DFT results

According to RPBE//r2SCAN+rVV10, the reaction Cl* + H* → HCl(g) (recombinative desorption) at neighbouring atoms of two dimers in one row (Si-Cl and Si-H) on otherwise hydrogen-terminated silicon (001)-(2×1) with one germanium atom just below the adsorption site (2.36 nm² cell) (remark: not checked against measurements) has a reaction energy with products at infinite separation of 2.76 eV, a ΔE_r to the adsorbed product state, prior to desorption of 2.85 eV and a product desorption energy of -0.09 eV.